Computed values

r2SCAN run on orthorhombic Co2 Ni1 Rh1 (Pmma) finished: colour CIELAB (L*) = 85, colour CIELAB (a*) = 1, colour CIELAB (b*) = 0.00, colour CIELAB (C*) = 1
r²SCAN+rVV10 run on tetragonal Ba2 Ir1 Ru1 Si2 (P4̄m2) finished: colour CIELAB (L*) = 62, colour CIELAB (a*) = 8, colour CIELAB (b*) = -9, colour CIELAB (C*) = 12
r2SCAN run on orthorhombic C4 Cu1 Ti6 (Cmcm) finished: colour CIELAB (L*) = 72, colour CIELAB (a*) = 1, colour CIELAB (b*) = -3, colour CIELAB (C*) = 3
r²SCAN+rVV10 run on rhombohedral Sb1 Se2 Zr2 (R3̄m) finished: colour CIELAB (L*) = 68, colour CIELAB (a*) = -1, colour CIELAB (b*) = 1, colour CIELAB (C*) = 2
r2SCAN run on orthorhombic Pd1 Ta2 (Fmmm) finished: colour CIELAB (L*) = 82, colour CIELAB (a*) = -1, colour CIELAB (b*) = 4, colour CIELAB (C*) = 4
r2SCAN run on orthorhombic Al5 Pd1 Rh1 Sr1 (Imm2) finished: colour CIELAB (L*) = 79, colour CIELAB (a*) = 3, colour CIELAB (b*) = 5, colour CIELAB (C*) = 6
r2SCAN run on orthorhombic Au1 Ga2 La1 (Cmcm) finished: colour CIELAB (L*) = 78, colour CIELAB (a*) = -2, colour CIELAB (b*) = 5, colour CIELAB (C*) = 6
r2SCAN run on hexagonal As1 Se3 Ta3 (P6₃/m) finished: colour CIELAB (L*) = 70, colour CIELAB (a*) = 1, colour CIELAB (b*) = 6, colour CIELAB (C*) = 6
r2SCAN run on rhombohedral Al1 Mg1 Pd4 Sc2 (R3̄m) finished: colour CIELAB (L*) = 71, colour CIELAB (a*) = 4, colour CIELAB (b*) = 10, colour CIELAB (C*) = 11
r2SCAN run on rhombohedral Tm2 Zn17 (R3̄m) finished: colour CIELAB (L*) = 82, colour CIELAB (a*) = 1, colour CIELAB (b*) = -6, colour CIELAB (C*) = 6
r2SCAN run on hexagonal Ga3 Ir1 Ni1 Rh1 Ti3 (P6̄) finished: colour CIELAB (L*) = 79, colour CIELAB (a*) = 1, colour CIELAB (b*) = -1, colour CIELAB (C*) = 2
r2SCAN run on Nb6MoIr (Amm2) finished: colour CIELAB (L*) = 84, colour CIELAB (a*) = 0.00, colour CIELAB (b*) = 5, colour CIELAB (C*) = 5